Compound	Symmetry	Method	P-site V_zz [×10²¹ V/m²]	(V_xx − V_yy)/V_zz at the P site	Se-site V_zz [×10²¹ V/m²]	(V_xx − V_yy)/V_zz at the Se site
Ba6PSe2I3	C2/m	r²SCAN+rVV10	0.80	0.08	1.55	0.04